Calculated properties

Formula & Space group & Functional & Result \\
\hline
BaPdSn₂Ge & I4mm & DFT (r2SCAN) & unscreened plasma frequency 4.12 eV; square root of the mean-square Fermi velocity 7.48 ×10⁵ m/s; resistivity–mean free path product (ρλ) 22.7 ×10⁻¹⁶ Ω m²; smallest principal plasma frequency 3.59 eV; ħω_p (max) 4.36 eV; product of bulk resistivity and mean free path (ρ0λ) along the optimal axis 21.1 ×10⁻¹⁶ Ω m² \\
Li₃Pd & Fm3̄m & DFT (r2SCAN) & real part of the dielectric constant at a wavelength of 633 nm -11; absorptive part ε2 of the complex permittivity for 633 nm light 8.8 \\
Tl2U3O8(IO3)4 & P-1 & DFT (r2SCAN) & bulk elastic modulus 24 GPa \\
Sr6Ca2CoFe7O24 & Cmm2 & hybrid DFT (HSE06) & calculated energy gap for one spin direction 1.77 eV \\
NaSrFeH₆ & F4̄3m & DFT (r2SCAN) & nearest-neighbour Fe–H distance 1.59 Å; nearest-neighbour Na–H distance 2.60 Å; nearest-neighbour Sr–H distance 2.60 Å \\
Mg₂HfFeRh₄ & P4/mmm & DFT (r2SCAN) & nearest-neighbour Fe–Rh distance 2.65 Å; nearest-neighbour Mg–Rh distance 2.65 Å; nearest-neighbour Hf–Rh distance 2.72 Å \\
HoNiSn & P6̄2m & DFT (r2SCAN) & Vzz(Sn) 8.61 ×10²¹ V/m²; EFG asymmetry parameter η at the Sn site 0.48 \\
Ba₅RhAg₂ & C2/c & DFT (r2SCAN) & enthalpy of formation -0.2 eV per atom \\
BaEr₂S₄ & Pnma & DFT (r2SCAN) & enthalpy of formation -2.5 eV per atom \\
PdAuS₂ & R3̄m & DFT (r2SCAN) & elastic shear modulus 12.6 GPa; modulus of elasticity 36.0 GPa; Poisson's ratio ν 0.43; density 7.59 g/cm3; bulk modulus B 70.8 GPa; universal elastic anisotropy index 22 \\
HfTi₃P & Pnma & DFT (r2SCAN) & Bader volume averaged over Hf sites 20.2 Å3; Bader volume averaged over Ti sites 14.6 Å3; Bader volume averaged over P sites 21.1 Å3 \\
C₈H₁₂Br₄CuN₆ & P2₁/c & hybrid DFT (HSE06) & calculated smallest direct gap 2.34 eV \\
WCrNiIr & Pmmm & DFT (r2SCAN) & ε2 at 3 eV excluding the intraband (Drude) term 28; ε2 at 5 eV excluding the intraband (Drude) term 10 \\
La₆N₅ & C2/m & DFT (r2SCAN) & stiffness coefficient c11 161 GPa; stiffness coefficient c12 52.0 GPa; stiffness coefficient c13 56.2 GPa; stiffness coefficient c22 167 GPa; stiffness coefficient c23 55.3 GPa; stiffness coefficient c33 170 GPa \\
κ-Hf₉W₄Ni & - & DFT (r2SCAN) & average volume per atom 20 Å³ per atom \\
Ba₂Ir₂Sn & C2/c & DFT (r2SCAN) & Vzz(Ba) 17.4 ×10²¹ V/m²; EFG asymmetry parameter η at the Ba site 0.96; magnitude of e²qQ/h at the Ba site 99.3 MHz; maximum barium nuclear quadrupole resonance (NQR) frequency 56.8 MHz; Vzz(Sn) -12.6 ×10²¹ V/m²; EFG asymmetry parameter η at the Sn site 0.08 \\